Crystal; Symmetry; Theory; Result; experimental value
Ta6W; Cmmm; r2SCAN; "ρ_calc 16.45 g/cm^3; energy relative to competing phases 106 meV per atom; cohesive energy (E_coh) 7.89 eV per atom; density of states at the Fermi level 0.76 per eV per atom"; -
ZrTa₂S₆ (zirconium tantalum sulfide); C2/m, #12; r2SCAN+rVV10; "ρ_calc 5.84 g/cm^3; energy relative to competing phases 41 meV per atom; cohesive energy (E_coh) 5.93 eV per atom; density of states at the Fermi level 0.46 per eV per atom"; -
Li3TaMo2Os2Ir4; Immm; r2SCAN+rVV10; "ρ_calc 15.46 g/cm^3; energy relative to competing phases 97 meV per atom; cohesive energy (E_coh) 6.31 eV per atom; density of states at the Fermi level 0.11 per eV per atom"; -
AlSiAs; P3m1; r2SCAN; "ρ_calc 3.26 g/cm^3; energy relative to competing phases 72 meV per atom; cohesive energy (E_coh) 4.06 eV per atom"; -
Cu4Si3O8; R-3m; r2SCAN+U; "ρ_calc 5.39 g/cm^3; energy relative to competing phases 216 meV per atom"; -
CoAsS; Pmn2₁, #31; r2SCAN+rVV10; "ρ_calc 6.31 g/cm^3; energy relative to competing phases -80 meV per atom; cohesive energy (E_coh) 4.23 eV per atom"; CoAsS (cobaltite, Pca21): density = 6.3 g/cm³ (given as specific gravity)
Sr₂WO₅ (strontium tungsten oxide); P2₁2₁2₁, #19; r2SCAN+U; ρ_calc 6.60 g/cm^3; -
Na₄UO₅ (sodium uranium oxide); I4/m, #87; r2SCAN+rVV10; "ρ_calc 5.35 g/cm^3; energy relative to competing phases -70 meV per atom; cohesive energy (E_coh) 5.03 eV per atom"; -
Mg5OS4; P3m1; r2SCAN+rVV10; "ρ_calc 2.63 g/cm^3; energy relative to competing phases 160 meV per atom; cohesive energy (E_coh) 4.23 eV per atom"; -
CaGe2As2; R-3m; r2SCAN+rVV10; "ρ_calc 5.02 g/cm^3; energy relative to competing phases 93 meV per atom; cohesive energy (E_coh) 3.78 eV per atom; density of states at the Fermi level 0.04 per eV per atom"; -
GaSbO₄; I4₁md, #109; r2SCAN; "ρ_calc 6.58 g/cm^3; energy relative to competing phases -102 meV per atom; cohesive energy (E_coh) 4.59 eV per atom"; GaSbO4 (tetragonal, P42/mnm): density = 6.54 g/cm³ (powder, experimental density)
cubic antiperovskite Ba₃SnO; -; r2SCAN+rVV10; "ρ_calc 5.64 g/cm^3; energy relative to competing phases -69 meV per atom; cohesive energy (E_coh) 4.25 eV per atom; density of states at the Fermi level 0.02 per eV per atom"; -
InSb (indium antimonide); -; r2SCAN+rVV10; "ρ_calc 5.67 g/cm^3; energy relative to competing phases -183 meV per atom; cohesive energy (E_coh) 2.92 eV per atom"; density = 5.79 g/cm³ (single crystal, 298 K), cohesive energy = 542 kJ/mol (heats of formation)
Lu₃BN; R3̄m, #166; r2SCAN; "ρ_calc 10.54 g/cm^3; energy relative to competing phases 99 meV per atom; cohesive energy (E_coh) 5.75 eV per atom; density of states at the Fermi level 0.52 per eV per atom"; -
La₂BiV₃O₁₂ (lanthanum bismuth vanadium oxide); C2/c, #15; r2SCAN; "ρ_calc 5.80 g/cm^3; energy relative to competing phases 13 meV per atom; cohesive energy (E_coh) 6.12 eV per atom"; -
Hf₂Pt₂InSb (hafnium platinum indium antimonide); I4̄2d, #122; r2SCAN; "ρ_calc 12.77 g/cm^3; energy relative to competing phases -118 meV per atom; cohesive energy (E_coh) 5.88 eV per atom"; -
BaMoO₃ (barium molybdenum oxide); P4/mmm, #123; r2SCAN+U; "ρ_calc 6.86 g/cm^3; energy relative to competing phases -51 meV per atom"; BaMoO3 (cubic perovskite, Pm-3m): density = 7.08 g/cm³ (theoretical density)
HgTl₃ intermetallic; Pm3̄m, #221; r2SCAN; "ρ_calc 11.74 g/cm^3; energy relative to competing phases 36 meV per atom; cohesive energy (E_coh) 1.65 eV per atom; density of states at the Fermi level 0.62 per eV per atom"; -
LiNi₄O₈ (lithium nickel oxide); C2/m, #12; r2SCAN+U; "ρ_calc 4.64 g/cm^3; energy relative to competing phases 82 meV per atom"; -
CuTaVO₆ (copper tantalum vanadium oxide); P2₁/c, #14; r2SCAN; "ρ_calc 6.71 g/cm^3; energy relative to competing phases 44 meV per atom; cohesive energy (E_coh) 6.06 eV per atom"; -
Se; P2/c, #13; r2SCAN; "ρ_calc 4.28 g/cm^3; cohesive energy (E_coh) 2.51 eV per atom"; "Se (P3121): cohesive energy = 2.35 eV per atom (sublimation energy); Se (α, blue, hexagonal, P3121): density = 4.79 g/cm³ (293 K)"
CsCdP; Cmce; r2SCAN+rVV10; "ρ_calc 4.53 g/cm^3; energy relative to competing phases 48 meV per atom; cohesive energy (E_coh) 2.33 eV per atom"; -
Ba3SiO5; I4/mcm; r2SCAN; "ρ_calc 5.75 g/cm^3; energy relative to competing phases -5 meV per atom; cohesive energy (E_coh) 5.92 eV per atom"; -
ScSbTe₃; R3m, #160; r2SCAN+rVV10; "ρ_calc 5.86 g/cm^3; energy relative to competing phases 15 meV per atom; cohesive energy (E_coh) 3.67 eV per atom"; -